Crystal; Symmetry; Functional; Remark; Magnetization M [μ_B/atom]
Cs3OCl; Pnma; r²SCAN; -; 0.00
TiGeSb; P4/nmm; r²SCAN; -; 0.00
AgNi₈Sc₃; R3m; r²SCAN; the magnetic order is undecided; 0.05
Cu₂Te₃; C2/m; optB86b-vdW; -; 0.00
Ba3FeSbO7; I4mm; r²SCAN; -; 0.00
IrTbSi; Pnma; r²SCAN; 4f moments left out; 0.00
BeTa₃B₃; Imm2; r²SCAN; -; 0.00
MgNi4O8; R-3m; r2SCAN+U; -; 0.00
Sn₂Mg₂AsP₃; C2; r²SCAN; -; 0.00
X2-Lu₂SiO₅; -; r²SCAN; -; 0.00
Co₈H; P3̄m1; r²SCAN; -; 1.56
SnBeAg₂Te₄; I4̄; HSEsol; -; 0.00